Simulation summary

Compound	Symmetry	Method	E_FM − E_min (minimum over collinear and non-collinear orders) [meV per magnetic atom]
cubic Ca2Ru2O7 (calcium ruthenium oxide)	Fd-3m, no. 227	r2SCAN	134
trigonal MnCo3Ge2 (manganese cobalt germanide)	P-3m1, no. 164	r2SCAN	0.0